DFT results

r2SCAN+rVV10 run on fluorinated MgO(111), with 13.1 bridging F per nm², after replacing 6.6 O per nm² by 2 F each, 0.92 nm² cell (remark: a rebuilt layer, which a real surface needn't reach; from a provisional projection) finished: bond-averaged ICOHP before surface treatment for the surviving backbonds to F and O of a surface Mg atom to which the treatment attaches 1 new F = -1.35 eV, modified-surface average ICOHP of uncleaved back bonds to fluorine and oxygen, for surface magnesium bound to 1 of the introduced fluorine atoms = -1.36 eV
r2SCAN+rVV10 run on a rearranged form of fluorinated rutile TiO2(110), with terminal F and bridging F, after adsorbing 5.2 HF per nm², 1.15 nm² cell (remark: a rebuilt layer, which a real surface needn't reach; from a provisional projection; sensitive to the slab's thickness) finished: bond-averaged ICOHP before surface treatment for the surviving backbonds to F and O of a surface Ti atom to which the treatment attaches 1 new F = -4.01 eV, modified-surface average ICOHP of uncleaved back bonds to fluorine and oxygen, for surface titanium bound to 1 of the introduced fluorine atoms = -4.62 eV